First-principles data

[harmonic transition-state theory on r²SCAN+rVV10//rev-vdW-DF2] reaction SiH₃CH₃* → CH₃* + SiH₃* on Co/Si-terminated CoSi(100) precovered with 1.9 (Cp) per nm², A = 1.56 nm² (remark: the same calculation in rev-vdW-DF2 missed its lab check on clean surfaces' barriers; it may split as it lands; the slab's lower magnetic state isn't used): lg(k_fwd/s⁻¹) at 200 °C = 0.3, lg(k_fwd/s⁻¹) at 300 °C = 2.3, lg(k_fwd/s⁻¹) at 400 °C = 3.8
[DFT-r2SCAN] Si, defect pair of a substitutional arsenic dopant and a substitutional tellurium dopant, total spin moment of 1 μB in the +2 charge state and 0 μB in the +1 charge state (remark: it has rearranged away from the named sites; the pair isn't bound at some charges; one charge would lose its carrier to a band; such energies were too low in their lab check): vertical luminescence energy for conduction-band electron capture, initial defect charge +2 = 0.65 eV, vertical optical ionization energy, hole to the valence band, initial charge state +2 = 0.13 eV
[HSE06 ΔSCF on r²SCAN+rVV10 geometries] pristine AlN (101̄0) facet, Ge atom (in GeH3; bonded to 3 H, and to N of the surface) of reacted GeH4 (split into GeH3 (on N) and H (on Al)), areal coverage of 1.08 per square nanometer (remark: not checked against measurements; a 3p hole stands in for the 3d one; other products may be lower): Ge 3d5/2 binding energy shift relative to Ge bonded to 4 H in gas-phase GeH₄ = -0.69 eV
[PBEsol ΔSCF on r²SCAN+rVV10 geometries] pristine MgO (100) facet, F atom (bonded to B, and to Mg of the surface; one of 2 alike) of intact adsorbed BF3, areal coverage of 0.71 per square nanometer (remark: its lab check passed, but had no case like this): F 1s BE (vs. E_vac of the adsorbate-free surface, one-point calibration to experiment) = 691.00 eV